DFT (r2SCAN) predicts that FeBe4Al (F-43m) has a magnetic moment of 0.00 μB per atom. r²SCAN+rVV10 predicts that GaCdAsO (P-1) has a magnetic moment of 0.00 μB per atom. DFT (r2SCAN) predicts that Ta2In2O5 (C2/m) (remark: the magnetic order is undecided) has a magnetic moment of 0.08 μB per atom. DFT (r2SCAN) predicts that ordered BaMg0.5Zn2.5MnGeAs (I4/mmm) has a magnetic moment of 0.00 μB per atom. DFT (r2SCAN) gives Au3Mn2Si (P2_1/m) (remark: the magnetic order is undecided) a magnetic moment of 0.22 μB per atom. r²SCAN+rVV10 gives Ag2ZnCoS3 (Cc) a magnetic moment of 0.00 μB per atom. r²SCAN+rVV10 gives CrK2Se3 (C2/c) (remark: the magnetic order is undecided) a magnetic moment of 0.33 μB per atom. hybrid DFT (HSE06) predicts that Zr3Hf4GeO16 (P-42m) has a magnetic moment of 0.00 μB per atom. DFT (r2SCAN) gives RuTa (P2/m) a magnetic moment of 0.00 μB per atom. r²SCAN+rVV10 gives Y2C3Sb (R-3m) a magnetic moment of 0.00 μB per atom. DFT (r2SCAN) gives Sr5C2Te (P-6m2) (remark: the magnetic order is undecided) a magnetic moment of 0.12 μB per atom. r²SCAN+rVV10 predicts that Cu4TiAs2P2 (P-3m1) has a magnetic moment of 0.00 μB per atom. DFT (r2SCAN) gives Ru2Sr4TeO12 (C2/m) a magnetic moment of 0.00 μB per atom. DFT (r2SCAN) predicts that AlGa4Mn3Y4 (R3m) has a magnetic moment of 0.00 μB per atom. r²SCAN+rVV10 gives LaPdBi2 (P4/nmm) a magnetic moment of 0.00 μB per atom. DFT (r2SCAN) gives Ti4Cr2SiC5 (P63/mmc) a magnetic moment of 0.33 μB per atom. DFT (r2SCAN) gives AgScIr2O6 (P-1) (remark: the magnetic order is undecided) a magnetic moment of 0.04 μB per atom. DFT (r2SCAN) predicts that WInN3 (Pnma) has a magnetic moment of 0.00 μB per atom. BEEF-vdW predicts that In4CuPt5 (Pmm2) has a magnetic moment of 0.00 μB per atom. DFT (r2SCAN) predicts that TiNbCrMnNi (P21/m) has a magnetic moment of 0.05 μB per atom. r²SCAN+U predicts that NiAl2O5 (C2/c) has a magnetic moment of 0.00 μB per atom. DFT (r2SCAN) predicts that IrOsTa (Cmcm) has a magnetic moment of 0.00 μB per atom. DFT (r2SCAN) gives Ni3Mn2Si3 (P2_1/m) (remark: the magnetic order is undecided) a magnetic moment of 0.41 μB per atom. DFT (r2SCAN) predicts that RuAlO3 (C2/c) has a magnetic moment of 0.00 μB per atom. DFT (r2SCAN) predicts that Mn3CaGe (I4/mmm) has a magnetic moment of 0.10 μB per atom. r²SCAN+rVV10 gives FeLiSe2 (Cm) a magnetic moment of 0.00 μB per atom. DFT (PBEsol) gives FeNbB2 (Amm2) a magnetic moment of 0.43 μB per atom. r²SCAN+rVV10 predicts that HgCs2S (Fm-3m) has a magnetic moment of 0.00 μB per atom. DFT (r2SCAN) predicts that PbMgNa2 (Cmcm) has a magnetic moment of 0.00 μB per atom. r²SCAN+rVV10 gives GeSe3 (Cmce) a magnetic moment of 0.00 μB per atom. DFT (r2SCAN) predicts that NbMg2N3 (R3c) has a magnetic moment of 0.00 μB per atom. r²SCAN+rVV10 predicts that SnIrTeSe6 (P312) has a magnetic moment of 0.00 μB per atom.